Calculated properties

Within LDA, ZrIrSi (space group Pnma) (remark: doubtful: it includes the strain energy of another functional's geometry) is found to have a formation energy of -1.19 eV atom⁻¹. Within LDA (VWN), Sn₂PtTe₆ (space group P-3m1) (remark: doubtful) is found to have a density of states within about 0.2 eV of the Fermi energy of 0.413 states/eV per atom. indium orthophosphate (space group I-4) was studied in HSE, where its theoretical min. direct gap equals 5.679 eV. Within GGA-PBEsol, ZrTiMoN₃ (space group Imm2) (remark: without LO-TO splitting) is found to have a highest phonon wavenumber at q = 0 (without LO–TO splitting) of 562 cm-1. CsB₂NbO₆ (space group R-3m) was studied in r²SCAN, where its theoretical bandgap energy equals 2.65 eV. Within LDA, Ge₅SSeTe₃ (space group Cm) is found to have a theoretical bandgap energy of 0.47 eV. Within r²SCAN, trirutile MgBi₂O₆ (+0.5% biaxial strain in the (001) plane) is found to have an elastic strain energy of 0.433 meV/atom and a mean in-plane normal stress in the tension-positive convention of 1.093 GPa. Within AK13, BiRhI6 (space group C2) (-2.25% uniaxial strain along [100]) is found to have a theoretical min. direct gap of 1.580 eV.